rock-salt Al₀.₆₇Sc₀.₃₃N co-doped with 4.17 at.% Mg and 4.17 at.% Hf (cation basis), stress-free, one quasi-random Al28Sc16Hf2Mg2N48 cell | r2SCAN+rVV10 | Bader charge of Al (average): 2.52 e | Bader charge of Sc (average): 1.89 e | Bader charge of Mg (average): 1.71 e | Bader charge of Hf (average): 2.41 e | Bader charge of N (average): -2.27 e
Al vacancy near the interface of pseudomorphic Al₀.₂₅Ga₀.₇₅N on GaN(0001), 6.1 Å into the Al0.25Ga0.75N from interface 2, the N face, (000-1), of GaN against Al0.25Ga0.75N, at a site bonded to 4 N | r²SCAN (remark: one site in one model; the defect moves or rebonds away from this site; a broken-symmetry spin state; the same calculation in HSE06 missed its lab check) | Hubbard U of the defect level, U_eff, with q = +2 as the middle charge state: -0.32 eV | Hubbard U of the defect level, U_eff, with q = +1 as the middle charge state: -0.02 eV
the reaction WF6* → WF5* + F* on Si-terminated tetragonal WSi2(112) precovered with 18.5 W per nm², 1.24 nm² cell | RPBE//rev-vdW-DF2 (remark: an adsorbed state may be short-lived; it may split as it lands; the layer is metastable; only an estimate, as no saddle converged) | energy barrier for the surface reaction from the adsorbed initial state: 0.00 eV
cubic Y2O3 (Ia-3), Ge on Y's site, on the Y site with 6 O neighbours at a mean 2.28 Å, net spin 1 μB at charge 0 and 0 μB at charge -1 | DD-r2SCAN (remark: one charge is never the lowest (negative U); one vibration describes it poorly; the host also self-traps holes; such values missed their lab check) | emission bandwidth at 0 K for hole capture by a center of charge -1: 0.37 eV
silicon dangling bond with C_2O back-bonds near the interface of a SiO₂ layer on 3C-SiC(001), 0.7 Å into the 3C-SiC from interface 1 | TASK (remark: one site in one model; the same calculation in HSE06 failed its lab check) | Hubbard U of the defect level, U_eff, with q = 0 as the middle charge state: 1.67 eV
HCOOH* + O* → HCOO* + OH* on Ru(101̄5) (8.9 O/nm² precoverage), 1.35 nm² cell | optB88-vdW//rev-vdW-DF2 (remark: not checked against measurements; the layer rearranges into a higher form than its reference, and a lower one may exist; the search may have missed a lower arrangement of the layer) | ΔE of reaction with adsorbates at infinite separation: -0.85 eV
reaction cyclo[C(CH₃)(SiI₃)CHCHCHCH]* → cyclo[C(CH₃)(SiI₂)CHCHCHCH]* + I* on Si-terminated HfSi(210) (axes b < c < a) | rev-vdW-DF2 (remark: the barrier may be too low, as DFT didn't follow the whole path; it probably has a faster way to split) | Si-I bond length in the transition state (breaking bond): 3.48 Å | abs(ν_imag) at the TS, rigid slab: 5 1/cm | Q_ads^TS (Bader, net): -1.21 e | zero-point energy contribution to the forward activation barrier: 0.00 eV
N-decorated O vacancy near the interface of amorphous Al₂O₃ on amorphous InGaZn₄O₇, 2.2 Å into the amorphous InGaZn4O7 from interface 1 | HISS (remark: one site in one model; a lower structure may be missing; the defect moves or rebonds away from this site; includes a wider rearrangement of the stack; not checked against measurements) | N binding energy with EF at the valence band edge of a-InGaZn₄O₇ (free-atom reference, positive = bound): 8.23 eV | binding energy Eb referenced to an isolated N atom, positive for a bound state, for the Fermi level at the middle of the amorphous InGaZn₄O₇ band gap: 3.38 eV
amorphous oxide of In and Ga in the atomic ratio 2:1, O atom (bonded to 3 In and 1 Ga; to 3 In without the defect; 3.60 Å from the defect) at an O vacancy holding one H (charge -1; as H on metal; the missing O was bonded to 2 In and 1 Ga; nearest metals Ga at 1.6 Å, In at 1.9 Å, In at 2.4 Å, In at 3.1 Å and Ga at 3.1 Å) | r²SCAN (remark: not checked against measurements; a learned potential made the glass; metals trap two of the electrons, and in HSE06 such forms are almost never as stable as charge +1; without the cell's charged background, about 0.2 eV higher per unit of positive charge; with the core hole its sign may differ) | initial-state O 1s binding energy relative to the average for oxygen in the defect-free film: -0.06 eV | initial-state O 1s core-level shift (CLS) from the same atom's binding energy in the pristine structure: 0.35 eV
C (Fd-3m), Ge on C's site next to S on C's site, charge -1, spin 1/2, about Cs symmetry, nucleus: C with 4 C at 1.50 to 1.58 Å, 1.5 Å from the atom with the most spin | DD-PBE0 on HSE06 geometries | ¹³C isotropic hyperfine parameter a_iso: 52.7 MHz | dipolar part of the ¹³C hyperfine interaction, (A∥ − A_iso)/2: 1.08 MHz | Voronoi atomic spin population ρ: 0.009 electrons
baddeleyite (zirconia), manganese dopant on a zirconium site (MnZr), net spin 4 μB at charge -1 and 5 μB at charge -2 | HSE06 (remark: the host also self-traps holes; such values missed their lab check) | emission bandwidth at 0 K for hole capture by a center of charge -2: 0.51 eV
polar o-HfO₂ co-doped on the cation sublattice with Sc (3.12%) and V (3.12%), stress-free, one quasi-random Hf30ScVO64 cell, uniform polarization reversal with the polar and spacer layers swapping roles | PBEsol (remark: not checked against measurements) | total energy change on polarization reversal with the dopant configuration frozen: -0.7 meV per formula unit | spontaneous polarisation along c, taken as half the switched charge: 51.0 μC cm⁻²
Pt2Al3 (P-3m1), free-standing 0.49 nm diameter [2-1-10] nanowire, 5 atoms per repeat, as Al3Pt2 | r²SCAN | broken-bond fraction of the ideal bulk-truncated structure (bulk bonds ≤ 3.09 Å): 50 % | share of atoms with fewer nearest neighbours than in the bulk (ideal cut): 100 %
O₃ adsorbed on a bare GaSb(110) slab, coverage 0.63 per nm², reacted: split into 3 × O (on Ga and Sb), 2 O-O bonds opened | ωB97M-V//r2SCAN+rVV10 (remark: the same calculation in r2SCAN+rVV10 missed its lab check; other products may be lower) | reactive adsorption energy from the gas (negative if exothermic): -8.25 eV
homobilayer of antiparallel GaSe-type AlS in the AbbA BaaB configuration, sites lettered from the bottom, anions in capitals | optB86b-vdW (remark: not checked against measurements) | vertical distance between the nearest atomic planes of adjacent layers: 3.199 Å | in-plane rigid-layer mode frequency: 19.6 1/cm | interlayer breathing mode of rigid layers: 41.3 1/cm
Nb-O bond breaking by F⁻(aq) in Nb₂O₅ modeled as a NbO(OH)₂-ONbO(OH)₂ cluster, 3 further explicit waters, etchant at 1 mol/L, a path on which the metal first binds the new group | LC-ωPBE-D3(BJ)/SMD//B3LYP-D4 (remark: this method missed its lab check; no saddle was found, so a constrained structure stands in for it; includes the metal's uptake of water; the metal may hold too few waters; forms with a further bridge, which can be much lower, were left out) | free energy of the second transition state (Nb–O bond breaking) relative to the isolated reactants at 25 °C: -10.9 kJ mol⁻¹
amorphous Ga2O3, reaction Ga-O + H2S → Ga-SH + H-O of one molecule with one Ga-O bond, at one 1.85 Å bond picked as typical, with the attacked Ga bonded to 5 O, and the leaving O to 2 Ga at an angle of 126° to the bond | PBE0-D3(BJ) on r2SCAN+rVV10 geometries (remark: a learned potential made the glass; the attacked bond doesn't fully break) | calculated gamma-point energy gap of the simulation cell at the TS geometry: 4.12 eV | calculated Γ–Γ gap of the periodic cell in the product configuration: 3.97 eV
8-formula-unit perovskite CaTiO₃ cell containing 1 Zn and 2 Ta in place of Ti atoms, lowest arrangement found, stress-free, space group P1 | PBEsol (remark: not checked against measurements) | wavenumber of the lowest-lying optic mode at the Brillouin-zone centre (40-atom cell, no LO–TO splitting): 68 1/cm | maximum optical phonon frequency at Γ (40-atom cell, LO–TO splitting neglected): 821 1/cm
gaseous CrO2(N(CH3)2)Cl | ωB97X-D3(BJ) | magnitude of the dipole moment: 5.38 D
Al (Fm-3m), dissolved Rh | PBEsol on r2SCAN geometries (remark: the same calculation in r2SCAN missed its lab check on differences between solutes) | equilibrium Ea for diffusion via vacancies, from the ground-state site: 2.13 eV
MgO (Fm-3m), vanadium (V, which isn't a vacancy) on Mg's site, charge +2, spin 1/2, about D4h symmetry, nucleus: O with 6 Mg at 2.06 to 2.12 Å, 4.68 Å from the atom with the most spin, mean of 8 alike | HSE06 | ¹⁷O A_iso: -0.23 MHz | ¹⁷O dipolar hyperfine coupling T (A∥ = a_iso + 2T): -0.18 MHz | nuclear quadrupole coupling constant of ¹⁷O: -0.18 MHz | quadrupole asymmetry parameter: 0.41 | Voronoi atomic spin population ρ: 0.000 electrons
SiH₂I₂ on the Si-terminated (112) surface of tetragonal MoSi₂ bearing 1.8 C₆H₆ species per nm², 1.65 nm² cell | optB88-vdW//rev-vdW-DF2 (remark: the same calculation in rev-vdW-DF2 missed its lab check on clean surfaces; the clean surface's cell may differ in width) | change in E_ads with respect to the pristine surface (positive = less strongly bound): -0.14 eV
diamond-cubic germanium (Fd3̄m, #227), lithium on a lattice site (LiGe) | r²SCAN | d_min(Li–Ge), q = -2: 2.33 Å | displacement of Li from the lattice site in charge state -2: 0.36 Å | d_min(Li–Ge), q = -3: 2.26 Å | displacement of Li from the lattice site in charge state -3: 0.34 Å
hexagonal zirconium diboride (ZrB₂) (P6/mmm, #191), iridium dopant on a zirconium site (IrZr) | RPBE on r2SCAN geometries (remark: not checked against measurements; may not be converged with the cell's size) | solution energy of Ir relative to bulk Ir and bulk Zr: 5.14 eV